Simulation summary

crystal  space group  system  method  substitution energy [eV]
Sr2Pt3AuGa4  C222  substitutional Al on the Ga site (AlGa) (site 1 of 3), 1 in 12  DFT-HSE06  -0.26